DFT results

| Compound | Space group | Case | Method | Remark | Result |
|---|---|---|---|---|---|
| At$_{2}$Pb | P6$_{3}$mc, #186 | - | rev-vdW-DF2 | - | direction-averaged hole mass m$_{h}$ (harmonic mean) 0.474 m0 |
| Cs2SrSnGeTe4 | Cm | - | AM05 | - | direction-averaged hole mass m$_{h}$ (harmonic mean) 0.508 m0 |
| pyrochlore-type La$_{2}$O$_{7}$Zr$_{2}$ | - | (001) biaxial strain, ε = -1% | HLE16 | doubtful | direction-averaged hole mass m$_{h}$ (harmonic mean) 0.966 m0 |
| calcium titanium tin oxide (Ca$_{2}$Ti$_{2}$SnO$_{8}$) | C2/m, #12 | -3% uniaxial deformation along [001] | r2SCAN+D3(BJ)-ATM | doubtful | direction-averaged hole mass m$_{h}$ (harmonic mean) 2.606 m0 |
| cubic Ge$_{2}$In$_{2}$O$_{7}$ | - | - | PBEsol | - | direction-averaged hole mass m$_{h}$ (harmonic mean) 1.817 m0 |
| urea phase IV (CH$_{4}$N$_{2}$O) | - | pressurized to 2 GPa | vdW-DF3-opt2 | - | direction-averaged hole mass m$_{h}$ (harmonic mean) 3.593 m0 |
| Na4K2I5Cl | C2/m | - | r2SCAN | - | direction-averaged hole mass m$_{h}$ (harmonic mean) 0.992 m0 |
| MgMnO$_{6}$Te | P312, #149 | pressurized to 8 GPa | r2SCAN | not the ground state | direction-averaged hole mass m$_{h}$ (harmonic mean) 2.623 m0; maximum local spin moment 2.764 Bohr magnetons |
| C$_{18}$H$_{16}$N$_{2}$O$_{4}$ | P$\bar{1}$, #2 | -3% biaxial (100) strain at constant perpendicular cell length | rVV10 | doubtful | direction-averaged hole mass m$_{h}$ (harmonic mean) 5.511 m0 |
| Br$_{2}$FeH$_{4}$O$_{2}$ | C2/m, #12 | - | r2SCAN | doubtful | direction-averaged hole mass m$_{h}$ (harmonic mean) 4.348 m0 |
| indium gallium phosphide (In$_{2}$Ga$_{5}$P$_{7}$) | R3m, #160 | uniaxial ε_[0001] = +4.5%, ε$_{⊥}$ = 0 | r2SCAN | - | direction-averaged hole mass m$_{h}$ (harmonic mean) 0.286 m0; ΔE vs. the undeformed cell 21.70 meV per atom; uniaxial stress (+ tensile, − compressive) 6.953 GPa |
| magnesium tin sulfide (Mg$_{2}$SnS$_{4}$) | Fd$\bar{3}$m, #227 | - | r2SCAN | doubtful | direction-averaged hole mass m$_{h}$ (harmonic mean) 0.427 m0 |
| C2F6Hg2O6S2 | P-1 | at 6 GPa | r2SCAN+D3(BJ) | doubtful | direction-averaged hole mass m$_{h}$ (harmonic mean) 4.948 m0 |
| copper gallium aluminum oxide (Cu$_{2}$GaAlO$_{4}$) | P$\bar{3}$m1, #164 | +1.6% biaxial (0001) strain at constant perpendicular cell length | PBEsol | doubtful: two programs disagree under PBEsol | direction-averaged hole mass m$_{h}$ (harmonic mean) 3.731 m0 |
| C$_{3}$H$_{9}$ClSn | P2$_{1}$/m, #11 | - | TM | doubtful | direction-averaged hole mass m$_{h}$ (harmonic mean) 3.615 m0 |
| indium tungsten oxide (In$_{6}$WO$_{12}$) | R$\bar{3}$, #148 | +2.4% biaxial (10$\bar{1}$0) strain at constant perpendicular cell length | r2SCAN | - | direction-averaged hole mass m$_{h}$ (harmonic mean) 5.931 m0; average in-plane stress (σ$_{xx}$ + σ$_{yy}$)/2 (tensile > 0) 8.521 GPa |